First-principles data

compound; symmetry; case; method; shortest distance between the two Mg atoms [Å]
cubic Au4In7Mg; Fd-3m; long dopant–dopant distance; DFT (r2SCAN); 5.657